DFT results

We ran DFT-r2SCAN on the 193Ir Mössbauer spectrum of La11Ir4In9 (space group Cmmm) and found that its Ir isomer shift δ (vs. Ir metal) is 1.94 mm/s.
We ran DFT-HSE06 on orthorhombic lithium strontium tantalum nitride (Li3Sr2TaN4) (space group Pnnm) and found that its calculated E_g is 3.16 eV.
When triclinic holmium gold oxide (Ho3AuO6) (space group P-1) is calculated with DFT-r2SCAN, the electron effective mass is 2.10 m₀.
When tetragonal Hf-Ni-Sn compound Hf2Ni9Sn (space group P4/mmm) is calculated with DFT-r2SCAN, the unscreened plasma frequency is 1.97 eV, the RMS Fermi velocity is 3.47 ×10⁵ m/s, the ρ_0λ product is 47.0 ×10⁻¹⁶ Ω m², the minimum plasma frequency is 1.02 eV, the maximum plasma frequency is 2.30 eV and the ρλ product along the best axis is 34.6 ×10⁻¹⁶ Ω m².
We ran r2SCAN+rVV10 on monoclinic RbCsSiSeS2 (space group C2/m) and found that its avg. Bader charge (Cs) is 0.81 e, its avg. Bader charge (Rb) is 0.82 e, its avg. Bader charge (Si) is 2.56 e, its avg. Bader charge (Se) is -1.32 e and its avg. Bader charge (S) is -1.44 e.
When cubic Sr-Ag-Au compound SrAgAu4 (space group F-43m) is calculated with DFT-r2SCAN, the ħω_p (intraband, unscreened) is 4.68 eV, the LSPR quality factor −ε′/ε″ (λ = 633 nm) is 0.86, the percentage of solar radiation absorbed by an opaque slab is 35 %, the daylight transmission at 10 nm thickness is 37 % and the average interband dielectric loss factor ε″ over the 800–2500 nm band is 34.
We ran DFT-r2SCAN on orthorhombic Ba-Ag-Al compound Ba2Ag3Al (space group Fmmm) and found that its volume magnetization μ_0M is 0.021 T and its electron spin polarisation at ε_F is -9 %.
We ran DFT-r2SCAN on YTiIrO6 (space group C2/c) and found that its elastic tensor component C44 is 76.9 GPa, its elastic tensor component C55 is 78.4 GPa, its elastic tensor component C66 is 81.4 GPa, its elastic tensor component C15 is -25.2 GPa, its elastic tensor component C25 is 2.0 GPa and its elastic tensor component C35 is 10.5 GPa.
When monoclinic bismuth antimonide (Bi9Sb) (space group Cm) is calculated with r2SCAN+rVV10, the Bi 6s orbital occupancy per atom is 1.9, the occupied Bi 6s band centre relative to E_F is -10.91 eV, the Bi 6p orbital occupancy per atom is 3.1, the occupied Bi 6p band centre relative to E_F is -2.68 eV, the Sb 5s orbital occupancy per atom is 1.8 and the occupied Sb 5s band centre relative to E_F is -9.12 eV.
We ran DFT-r2SCAN on Sr4ZrN4 (space group P-1) and found that its electron effective mass m* along a direction tilted 29° from the reciprocal axis b* is 0.34 m₀, its m_e* at 26° from [10−1] is 0.42 m₀ and its m_e* at 7° from [111] is 0.53 m₀.
We ran r2SCAN shifted to the HSE06 gap on monoclinic lithium copper mercury fluoride (Li2CuHgF6) (space group P21/c) and found that its index of refraction at 589 nm along a principal axis tilted 58° from a is 1.57, its n at 589 nm along the indicatrix axis 43° from the crystallographic c axis is 1.60 and its refractive index n at 34° from [010] (λ = 589 nm) is 1.60.
When BaPdPtIn2 (space group P4/nmm) is calculated with DFT-r2SCAN, the imaginary part of the interband dielectric function at 3 eV is 7.6 and the imaginary part of the interband dielectric function at 5 eV is 4.4.